DFT results

[r²SCAN] tetragonal Ba3LaAg4 [P4/mmm, no. 123]: density of states N(E) averaged over approximately EF ± 0.2 eV = 0.928 states/eV per atom
[r²SCAN] trigonal PtCoCu2Al6 [P3m1, no. 156]: density of states N(E) averaged over approximately EF ± 0.2 eV = 0.222 states/eV per atom
[SOGGA] tetragonal Ca3LaPd4 [P4/mmm, no. 123]: density of states N(E) averaged over approximately EF ± 0.2 eV = 0.363 states/eV per atom
[vdW-DF-cx+SOC] hexagonal Re3Se2Te4 [P-6m2, no. 187]: density of states N(E) averaged over approximately EF ± 0.2 eV = 0.899 states/eV per atom, max. atomic spin moment ms = 0.034 Bohr magnetons
[PBEsol] NbIr3Ga2 [P4/mmm], at 5 GPa: density of states N(E) averaged over approximately EF ± 0.2 eV = 0.277 states/eV per atom, C13 = 223.4 GPa, C33 = 410.4 GPa, C44 = 138.0 GPa
[HISS] monoclinic Ag3Cu5 [Cm, no. 8]: density of states N(E) averaged over approximately EF ± 0.2 eV = 0.215 states/eV per atom
[WC] orthorhombic RuPd3Ni2Si3 [Amm2, no. 38]: density of states N(E) averaged over approximately EF ± 0.2 eV = 0.500 states/eV per atom
[SCAN] Nb2RuCo3 [R-3m], +3% biaxial strain in the (0001) plane, other dimensions held: density of states N(E) averaged over approximately EF ± 0.2 eV = 1.528 states/eV per atom
[PBEsol] orthorhombic TiAl2 [Cmmm, no. 65]: density of states N(E) averaged over approximately EF ± 0.2 eV = 0.445 states/eV per atom
[HSE06] hexagonal IrNi5 [P-62m, no. 189], -1.5% biaxial strain in the (0001) plane: density of states N(E) averaged over approximately EF ± 0.2 eV = 0.319 states/eV per atom, spin polarization near the Fermi level = -32.90 %, max. atomic spin moment ms = 0.975 Bohr magnetons
[r²SCAN] trigonal TiNb3CN3 [P3m1, no. 156], +0.8% biaxial strain in the (0001) plane: density of states N(E) averaged over approximately EF ± 0.2 eV = 0.426 states/eV per atom, strain energy = 1.066 meV/atom, average of the two in-plane principal stresses (tension taken as positive) = 1.991 GPa
[r2SCAN+SOC] orthorhombic Hf2CrMoN2 [Amm2, no. 38]: density of states N(E) averaged over approximately EF ± 0.2 eV = 0.568 states/eV per atom, max. atomic spin moment ms = 2.627 Bohr magnetons, highest atom-resolved orbital moment mL in absolute value = 0.015 Bohr magnetons
[r2SCAN+D3(BJ)] TaWTiS6 [Cm]: density of states N(E) averaged over approximately EF ± 0.2 eV = 0.348 states/eV per atom
[AM05] tetragonal Sc4CoAg3 [P4/mmm, no. 123], +3.6% uniaxial strain along [001]: density of states N(E) averaged over approximately EF ± 0.2 eV = 0.936 states/eV per atom, max. atomic spin moment ms = 0.000 Bohr magnetons
[PBEsol] cubic CmO2 [Fm-3m, no. 225], -1% biaxial strain in the (111) plane (remark: doubtful): density of states N(E) averaged over approximately EF ± 0.2 eV = 0.686 states/eV per atom, Fermi velocity averaged over the Fermi surface = 1.904 10⁵ m/s, spin polarization near the Fermi level = 100 %
[r²SCAN] rhombohedral Mo5Al2 [R-3m, no. 166], on the lattice of Fe5Al2: density of states N(E) averaged over approximately EF ± 0.2 eV = 0.461 states/eV per atom
[PBEsol] A15 V3Si [Pm-3n]: density of states N(E) averaged over approximately EF ± 0.2 eV = 1.520 states/eV per atom
[r²SCAN] orthorhombic TaNiGa [Cmcm, no. 63], -3% biaxial strain in the (010) plane: density of states N(E) averaged over approximately EF ± 0.2 eV = 0.442 states/eV per atom, average of the two in-plane principal stresses (tension taken as positive) = -6.222 GPa
[PBEsol+SOC] Fe3CoMnNi [P4mm], +1.6% biaxial strain in the (001) plane: density of states N(E) averaged over approximately EF ± 0.2 eV = 1.345 states/eV per atom, max. atomic spin moment ms = 2.715 Bohr magnetons, highest atom-resolved orbital moment mL in absolute value = 0.066 Bohr magnetons
[r²SCAN] tetragonal TiTaNiGa5 [P4/mmm, no. 123], on the lattice of TiTaNiAl5: density of states N(E) averaged over approximately EF ± 0.2 eV = 0.541 states/eV per atom, spin polarization near the Fermi level = 1.09 %, G_VRH = 73.24 GPa, Young's modulus (Voigt–Reuss–Hill average) = 184.9 GPa, C11 = 203.9 GPa, C12 = 108.4 GPa
[r²SCAN] hexagonal Cd2WNbN4 [P-6m2, no. 187], at 5 GPa: density of states N(E) averaged over approximately EF ± 0.2 eV = 0.350 states/eV per atom
[WC] rhombohedral Ti3Nb3Pd2 [R32, no. 155]: density of states N(E) averaged over approximately EF ± 0.2 eV = 0.805 states/eV per atom
[rSCAN] cubic ZnSe2 [Fm-3m, no. 225]: density of states N(E) averaged over approximately EF ± 0.2 eV = 0.560 states/eV per atom, Fermi velocity averaged over the Fermi surface = 9.282 10⁵ m/s
[HSE06] cubic ordered Zr0.5Ti0.5Ir3 [Fm-3m, no. 225], +1.6% uniaxial strain along [001]: density of states N(E) averaged over approximately EF ± 0.2 eV = 0.499 states/eV per atom
[PBEsol] hexagonal Ti4AlSn [P-6m2, no. 187]: density of states N(E) averaged over approximately EF ± 0.2 eV = 1.054 states/eV per atom
[MS2] NiAs-type TiTe [P63/mmc, no. 194]: density of states N(E) averaged over approximately EF ± 0.2 eV = 0.679 states/eV per atom, Fermi velocity averaged over the Fermi surface = 2.187 10⁵ m/s
[HSE03] gamma-MoC: density of states N(E) averaged over approximately EF ± 0.2 eV = 0.168 states/eV per atom, Fermi velocity averaged over the Fermi surface = 6.224 10⁵ m/s
[r2SCAN+SOC] tetragonal Hf2ZnAl [P4/mmm, no. 123]: density of states N(E) averaged over approximately EF ± 0.2 eV = 0.770 states/eV per atom, Fermi velocity averaged over the Fermi surface = 3.672 10⁵ m/s, ΔE (vs. Pmmm phase) = -4.02 meV/atom
[r2SCAN-L] TaRhNi4 [F-43m]: density of states N(E) averaged over approximately EF ± 0.2 eV = 1.094 states/eV per atom
[SCAN+rVV10] orthorhombic Ta3B4 [Immm, no. 71], +2.4% biaxial strain in the (001) plane: density of states N(E) averaged over approximately EF ± 0.2 eV = 0.269 states/eV per atom, strain energy = 22.49 meV/atom, average of the two in-plane principal stresses (tension taken as positive) = 14.21 GPa
[HSE06] MnFeHfSn2 [I-4m2]: density of states N(E) averaged over approximately EF ± 0.2 eV = 0.301 states/eV per atom, spin polarization near the Fermi level = -5.18 %, max. atomic spin moment ms = 4.041 Bohr magnetons
[PBEsol] hexagonal TiMoCo6 [P-6m2, no. 187], -3% biaxial strain in the (0001) plane, other dimensions held: density of states N(E) averaged over approximately EF ± 0.2 eV = 0.834 states/eV per atom, strain energy = 46.01 meV/atom, average of the two in-plane principal stresses (tension taken as positive) = -23.22 GPa